Computed values

Within DFT-r2SCAN, Y2Ni4Ga3Ge [P-4m2] is found to have an electronic DOS at the Fermi energy of 0.51 per eV per atom. YMg4Ag2 [P4_2/mnm] was studied in DFT-r2SCAN, where its electronic DOS at the Fermi energy equals 0.54 per eV per atom. Within DFT-r2SCAN, V4WMn [P2/m] is found to have an electronic DOS at the Fermi energy of 0.83 per eV per atom. Rh2GaAl [Fm-3m] was studied in DFT-r2SCAN, where its electronic DOS at the Fermi energy equals 0.25 per eV per atom. Within DFT-r2SCAN, Ni3As [Cmcm] is found to have an electronic DOS at the Fermi energy of 0.70 per eV per atom. Within DFT-r2SCAN, Y3ZnIn3Ge2 [P-62m] is found to have an electronic DOS at the Fermi energy of 0.36 per eV per atom. HfZrAl6 [I4mm] was studied in DFT-r2SCAN, where its electronic DOS at the Fermi energy equals 0.26 per eV per atom. Within DFT-r2SCAN, Ca8CuAu2 [Cm] is found to have an electronic DOS at the Fermi energy of 0.80 per eV per atom.